Computed values

bare Cu(100) surface, ordered monolayer of the phosphonic acid C4H11O3P (R-PO(OH)2 → RPO3H* + ½ H2, R = butyl), 4.51 × 10¹⁴ molecules/cm², 2 per cell by rev-vdW-DF2 (remark: this kind of calculation missed its lab check; such changes were mostly too negative) => work function shift relative to the uncoated surface -0.96 eV